DFT results

Compound	Space group	Method	Bulk modulus B0 [GPa]
rhombohedral GaBi3	R-3m, #166	r2SCAN+rVV10	55
cubic Ir2Pt6BeSi3	F-43m, #216	r2SCAN meta-GGA	240
tetragonal BaPb3O	P4/nmm, #129	r2SCAN meta-GGA	45
Co4Ni4Pt	I4/mmm	r2SCAN meta-GGA	226